CHfNZr [#156]; DFT (r2SCAN); electronic DOS in a window of about ±0.4 eV centered on the Fermi energy 0.220 states/eV per atom
Ca2GaInN2 [#99], Sn(Ga) defect, 1 in 4; DFT-PBEsol (remark: doubtful); electronic DOS in a window of about ±0.4 eV centered on the Fermi energy 0.112 states/eV per atom
Mg2PbS3, film, in (11-20) orientation,, about 8 Å thick (on the ordered crystal's own axes), with Zn for the outermost Pb; DFT-PBEsol; average nearest-neighbor distance ⟨dNN⟩ 2.402 angstrom; distance between the outermost atomic planes 6.621 angstrom; nearest-neighbor distance between a substituted site and the rest of the film 2.137 angstrom
AgMn2Se4Sn [#121]; DFT (r2SCAN); electronic DOS in a window of about ±0.4 eV centered on the Fermi energy 0.326 states/eV per atom; maximum spin magnetic moment on a single atom 4.174 Bohr magnetons
Nb4Mo3Cr [P4/mmm], (110) surface, 4.5 Å film; PBEsol+SOC; work function φ 4.47 eV
Ti5MnPt6 [Immm], (001) surface, 5.9 Å film; r2SCAN+rVV10 (remark: doubtful); work function φ 4.54 eV
AlAsGa6P6 [#160], neutral P(Ga) defect (site 5 of 6), 42-atom cell, from the pure elements; DFT (LDA) (remark: doubtful: it includes the strain energy of another functional's geometry); formation energy E_f 2.68 eV
Ra2Sn (111) [#225], 4.9 Å film; HSEsol; electron affinity χ 2.16 eV
Al5CuRu4 [#83]; vdW-DF2 (remark: doubtful: it includes the strain energy of another functional's geometry); heat of formation -0.62 eV/atom
Ag2In [#63]; DFT (r2SCAN); electronic DOS in a window of about ±0.2 eV centered on the Fermi energy 0.261 states/eV per atom
Ag2MgSn [#123], In(Sn) defect, 1 in 8; vdW-DF; electronic DOS in a window of about ±0.4 eV centered on the Fermi energy 0.296 states/eV per atom
WRh6Sn [P4/mmm], neutral Rh vacancy (next to 8 Rh and 4 Sn), 32-atom cell; r2SCAN+SOC; electronic DOS in a window of about ±0.4 eV centered on the Fermi energy 0.649 states/eV per atom
O5SrV2 [#11], neutral Va(V) defect, 32-atom cell; PBEsol+DMFT; largest screened d-shell local moment in the paramagnetic phase 0.981 Bohr magnetons; largest equal-time local magnetic moment of any d shell 1.623 Bohr magnetons
SSn5Te4 (11-20) [#166], 8.8 Å film; hybrid DFT (HSE06); electron affinity χ 3.74 eV
O4VY [#141], Al(V) defect, 1 in 6; BEEF-vdW; net spin magnetic moment per cell 2 Bohr magnetons; maximum spin magnetic moment on a single atom 0.337 Bohr magnetons
NbRu2Al [Fm-3m]; optB88-vdW; electronic DOS in a window of about ±0.4 eV centered on the Fermi energy 0.118 states/eV per atom
ScCo4Zn [F-43m], Al substituting for Zn, 1 in 4; hybrid DFT (HSE06); electronic DOS in a window of about ±0.4 eV centered on the Fermi energy 0.378 states/eV per atom; spin polarisation of the electronic states near the Fermi level -4.26 %; net spin magnetic moment per cell 28.62 Bohr magnetons; maximum spin magnetic moment on a single atom 2.097 Bohr magnetons
V5W4 [#164], Mo(W) defect (next to 8 V), 1 in 16; PET-OMAD-S (machine-learned potential); substitution energy E_sub -0.10 eV
Ba4SeTe3 [Pmmm], Sb substituting for Te (site 2 of 2), 1 in 12; r2SCANh; calculated largest gap near EF 1.078 eV; net spin magnetic moment per cell 1 Bohr magnetons; maximum spin magnetic moment on a single atom 0.589 Bohr magnetons
Ni5Al3 [Cmmm], Cu substituting for Al (next to 4 Al and 8 Ni), 1 in 12; HISS; electronic DOS in a window of about ±0.4 eV centered on the Fermi energy 0.229 states/eV per atom
S5SeTe2Zr4 [#6], ultrathin sheet, 2 layers; r2SCAN+D3(BJ) (remark: doubtful); VBM depth below vacuum 5.36 eV
Bi4SnSiO10 [Cm]; MACE-MPA-0 (machine-learned potential); bulk modulus 46 GPa
Pd2NiAu3Sn6 [C2/m]; hybrid DFT (HSE06); calculated band gap Eg 0.00 eV
Na8SbSe7 [Cm], far pair; DFT (r2SCAN); pair interaction energy (negative = attractive) -0.374 eV
Au6TiZr [#12], Na(Zr) defect, 1 in 4; DFT (r2SCAN); a-axis length 8.796 angstrom; unit-cell edge length b 4.297 angstrom; c 8.535 angstrom; mean distance between the dopant and its 12 nearest neighbours 2.974 angstrom; volumetric strain based on volume per atom -0.151 %
Y2Fe3Si [P63/mmc], (10-10) surface, 13.2 Å film; HISS (remark: doubtful); work function φ 2.80 eV
Co2Rb2RhS4 [#69], Ir(Co) defect, 1 in 8; GW (G0W0@r2SCAN); calculated largest gap near EF 0.865 eV; calculated energy separation between the highest filled and lowest empty states 0.865 eV
La2Ni [#12]; DFT-PBEsol; softest optical mode frequency at q = 0 (negative if unstable) 48.13 cm⁻¹
MgRhCoSi [F-43m], (110) surface, 4.1 Å film; DFT-PBEsol; electronic DOS in a window of about ±0.2 eV centered on the Fermi energy 0.980 states/eV per atom
AuHLaP [#156]; DFT-PBEsol; cell volume per atom 17.1 Å³/atom
InMgScZn [#216], Au(Mg) defect, 1 in 8; DFT-PBEsol; substitution energy E_sub -0.23 eV
Ge2Ni2Sr [#139]; rVV10 (remark: doubtful: it includes the strain energy of another functional's geometry); heat of formation -0.47 eV/atom